Calculated properties

bare GaAs(110), C atom (in C2H5; bonded to 3 H and C) of reacted ZnEt2 (split into C2H5Zn (on As) and C2H5 (on Ga)), coverage 0.74 per nm² by HSE06 ΔSCF on r2SCAN+rVV10 geometries (remark: its lab check passed, but had no case like this; other products may be lower) -> core-level C 1s binding energy (from the vacuum level of the adsorbate-free surface, calibrated to one measured line) 289.28 eV
clean (110) facet of W, tricarbonyl(cycloheptatriene)molybdenum adsorbed on a full inhibitor layer of aniline (bound by aniline → C6H6N* + ½ H2; 2.0 per nm²), cell footprint 1.48 nm² by optB88-vdW//r2SCAN+rVV10 (remark: not checked against measurements) -> molecular adsorption energy (negative if bound) -0.90 eV
uncovered (111) face of iridium, surface Ir atom (bonded to 12 Ir; 2.2 Å below the surface's top heavy atom; one of 16 alike) by PBEsol ΔSCF on r2SCAN+rVV10 geometries -> core-level Ir 4f7/2 binding energy (from the Fermi level, calibrated to one measured line) 60.96 eV, core-level Ir 4f7/2 binding-energy shift (relative to the substrate's own line) 0.15 eV
rutile TiO2 with 2 Al for Ti and 1 O vacancy in 8 formula units, lowest arrangement found, (101) film at -1% biaxial strain, space group P1, the ideal rutile cell's axes by r2SCAN+rVV10 (remark: not checked against measurements) -> lattice constant a 4.511 Å, lattice constant b 4.489 Å, lattice constant c 2.961 Å, volume per formula unit 29.96 Å³, largest deviation of a cell angle from 90° 1.7 degrees
W2N (I4_1/amd, no. 141), randomly distributed substitutional Al on W sites, 18% of W sites, equivalent to 12.0 per 100 total lattice sites by DFT (PBEsol) -> shortest distance from Al to the nearest Al 2.76 Å, shortest distance from Al to the nearest N 1.94 Å, shortest distance from Al to the nearest W 2.59 Å, shortest distance from N to the nearest N 2.67 Å, shortest distance from N to the nearest W 2.04 Å, shortest distance from W to the nearest W 2.56 Å
surface of dried amorphous SiO2, with exposed Si atoms under strain and 1.4 free OH per square nanometre, surface Si atom (bonded to 3 O, and to O of the adsorbate; 1.0 Å below the adsorbate-free surface's top heavy atom) beside reacted EtCOOH (split into C3H5O2 (on Si) and H (on O)), surface coverage 0.69 nm⁻² by r2SCAN+rVV10 (remark: one small patch, and a learned potential made the glass; the surface is metastable, as it has a lower form; other products may be lower) -> shortest bond length Si-O 1.62 Å, longest bond length Si-O 1.65 Å, bond length Si-O (to the adsorbate) 1.66 Å
5-layer stack of WSe2 in AbA CaC BcB CaC AcA stacking, anion positions in capital letters, lowest atomic plane first by r2SCAN+rVV10 -> spacing between the facing atomic planes of layers 1 and 2 (from the bottom) 3.279 Å, spacing between the facing atomic planes of layers 2 and 3 (from the bottom) 3.272 Å, spacing between the facing atomic planes of layers 3 and 4 (from the bottom) 3.273 Å, spacing between the facing atomic planes of layers 4 and 5 (from the bottom) 3.265 Å
uncovered (0001) face of cobalt, C atom (bonded to H and 2 C, and to Co of the surface; C-C 1.42 to 1.44 Å, C-surface Co 2.04 Å; one of 3 alike) of intact adsorbed aniline, surface coverage 1.19 nm⁻² by RPBE ΔSCF on r2SCAN+rVV10 geometries (remark: not checked against measurements) -> core-level C 1s binding-energy shift (relative to C bonded to H and 2 C in gaseous aniline, 1.39 and 1.40 Å from its heavy neighbours, after adding the adsorbate-free surface's work function) -0.50 eV